Calculated properties

crystal  space group  case  experimental value  method  remark  result
Co3 Ni1 Ru2  Pm  under 4.5 GPa  -  r2SCAN  -  longest Ni–X distance (X = first-shell neighbor) 2.620 Å; volumetric strain -1.766 %
P1 Se1 Si1 Te1 Y4  Imma  C2/m atomic arrangement with 100% mixed pairs  -  r2SCAN  -  electronic density of states near the Fermi level (within about 0.4 eV) 0.241 states/eV per atom; total energy with respect to the P2/m-ordered phase 74.67 meV atom⁻¹
Ru5 W2  R-3m  -  -  PET-OMAD-S (machine-learned potential)  without LO-TO splitting  top zone-centre optical mode 211 cm⁻¹
Na2GaH5  P4/mmm  -  -  AFQMC  -  crystal binding energy relative to isolated atoms 2.164 eV atom⁻¹
germanium carbide  R-3m  -  -  r2SCAN  -  unit-cell edge length a 3.228 Å; c-axis lattice parameter 16.40 Å; mass density 5.698 g/cm3; mean distance to the closest neighbouring atom 1.786 Å
C14H18Ag2Cl4N2  C2/m  -  -  rVV10  -  volume per atom 11 Å^3/atom
HfTiNbSn  P4mm  -  -  r2SCAN  -  formation energy per atom -0.3 eV atom⁻¹
Ge2Sn3ZnO6  P4mm  at 1 GPa  -  r²SCAN+rVV10  -  calculated E_gap 0.8 eV
Ca3 H2 Pb1  Cmcm  -  -  PBEsol  -  formation energy per atom -0.6 eV atom⁻¹
Al4 Hf1 Ir5  P4/mmm  uniaxial strain ε = +0.75% along [001]  -  PET-OMat-S (machine-learned potential)  -  elastic strain energy 0.699 meV atom⁻¹; tension-positive uniaxial stress 2.082 GPa
At2 Ge1 Sc2  R-3m  -3% (0001) biaxial strain  -  r²SCAN+D3(BJ)  -  volume per atom 28 Å^3/atom
Ta2NbN3  P-6  +0.75% biaxial strain in the (0001) plane  -  r2SCAN  -  unit-cell edge length a 5.254 Å; c-axis lattice parameter 2.904 Å; mass density 11.88 g/cm3; mean distance to the closest neighbouring atom 2.090 Å; minimum distance from N to its nearest neighbors 2.046 Å; longest N–X distance (X = first-shell neighbor) 2.190 Å
In2 O1 Ti6  Fm-3m  -  -  MACE-MPA-0 (machine-learned potential)  -  formation energy per atom -0.8 eV atom⁻¹
C2 Mn1 Sc1  P4/nmm  -  -  PBEsol  -  formation energy per atom -0.3 eV atom⁻¹
anti-B-sesquioxide-type trimagnesium dinitride  -  -  Mg3N2 (anti-bixbyite, Ia-3): band gap 2.8 eV  HSE06  -  calculated E_gap 2.7 eV
SrO  Pm-3m  at 15 GPa  SrO (Fm-3m) at ambient pressure: band gap 5.77 eV  LDA  -  calculated E_gap 2.5 eV
As2 Bi6 Ge3 Sb1  C2/m  -  -  PBEsol  -  volume per atom 27 Å^3/atom
C1 Fe2 Ge2 Hf1 Y1  Cm  under 7.5 GPa  -  SG4  -  electronic density of states near the Fermi level (within about 0.2 eV) 0.497 states/eV per atom
Co1 In8 Y2  P4/mmm  -  -  PET-OMat-S (machine-learned potential)  -  bulk modulus B 58 GPa
C5H5NO3  Pnma  at 2 GPa  -  HSE06+D3(BJ)  -  calculated minimum direct band gap 4.891 eV
Co1 Ni1 Pd1  Imm2  -0.8% (001) biaxial strain  -  PBEsol  -  net magnetization 0.9 μ_B/atom
La2Hf2O7  C2/m  -  La2Hf2O7 (pyrochlore, Fd-3m): highest zone-centre phonon 755 cm⁻¹ (powder, highest Raman-active mode, F2g, Raman spectroscopy)  MACE-MPA-0 (machine-learned potential)  without LO-TO splitting  top zone-centre optical mode 707 cm⁻¹
C7H6N2  P21  under 1 GPa  -  LDA  doubtful  orientationally averaged effective hole mass (harmonic average) 5.438 m_e
C1 V2 Zr1  Cmcm  -1.2% (010) biaxial strain  -  r2SCAN  -  electronic density of states near the Fermi level (within about 0.2 eV) 0.681 states/eV per atom; elastic strain energy 4.927 meV atom⁻¹; mean in-plane stress (negative in compression) -5.167 GPa
PbTiAs2O8  C2/m  +4.5% biaxial strain in the (010) plane  -  HSE06  -  unit-cell edge length a 8.743 Å; lattice constant b 5.350 Å; c-axis lattice parameter 7.838 Å; mass density 4.831 g/cm3; mean distance to the closest neighbouring atom 1.784 Å; minimum distance from O to its nearest neighbors 1.665 Å
C12H4I4O2S4  P-1  -  -  optPBE-vdW  -  formation energy per atom 0.0 eV atom⁻¹
Ca4 O6 Ru1  R-3c  -2.4% [0001] uniaxial strain, lateral dimensions fixed  -  r2SCAN  -  net magnetization 0.2 μ_B/atom
B11 TiAu  P4/nmm  +3% (110) biaxial strain  -  r2SCAN  -  strain along the (110) plane normal -2.023 %
Ge2CdBr6  P-31m  -  -  LDA  -  G_VRH 13.21 GPa; aggregate Young's modulus Y (VRH) 34.62 GPa; single-crystal elastic constant C11 54.55 GPa; single-crystal elastic constant C12 20.45 GPa; single-crystal elastic constant C13 21.69 GPa
Zr2TaGe6  C222  -  -  MS0  doubtful: it includes the strain energy of another functional's geometry  formation energy per atom -0.5 eV atom⁻¹
Cr3 W1  Immm  -  -  r²SCAN-L  doubtful: it includes the strain energy of another functional's geometry  formation energy per atom 0.1 eV atom⁻¹
Se4 Ta5  I4/m  -  -  PBEsol  -  unit-cell edge length a 9.868 Å; c-axis lattice parameter 3.347 Å; mass density 12.44 g/cm3; mean distance to the closest neighbouring atom 2.614 Å